Calculated properties

Calculations on Tb3Os [I-42m] (non-spin-polarized) with r2SCAN yield a mass per unit volume of 10.69 g/cm³ and a D(E_F) of 0.914 per eV per atom.
With r2SCAN, we obtain for La2SnSe4 [I-42d] a mass per unit volume of 6.24 g/cm³, an energy above the convex hull of competing phases of 51 meV/atom and an energy of cohesion of 4.79 eV atom⁻¹.
With r2SCAN, we obtain for Bi2ThO3Se2 [P4/nmm] a mass per unit volume of 8.59 g/cm³ and an energy of cohesion of 4.99 eV atom⁻¹.
With r2SCAN, we obtain for MnNb2O6 [P4_2/mnm] a mass per unit volume of 5.31 g/cm³ and an energy of cohesion of 6.40 eV atom⁻¹. As measured, MnNb2O6 (manganocolumbite, Pbcn) has a density of 5.28 g/cm³.
Calculations on Hg2RhTaO6 [R3] with r2SCAN yield a mass per unit volume of 9.86 g/cm³ and an energy of cohesion of 4.52 eV atom⁻¹.
With r2SCAN+U, we obtain for K2FeF5 [C2/m] a mass per unit volume of 3.19 g/cm³ and an energy above the convex hull of competing phases of -18 meV/atom. In experiments on K2FeF5 (orthorhombic, Pn2_1a, Pna21), the density is 3.16 g/cm³ (measured density).
Calculations on SrPbScOsO6 [Cm] with r2SCAN yield a mass per unit volume of 8.06 g/cm³, an energy above the convex hull of competing phases of 2 meV/atom and an energy of cohesion of 5.72 eV atom⁻¹.
With PBE, we obtain for Ta5Sb4 [I4/m] a mass per unit volume of 12.07 g/cm³, an energy above the convex hull of competing phases of -45 meV/atom, an energy of cohesion of 5.88 eV atom⁻¹ and a D(E_F) of 0.42 per eV per atom.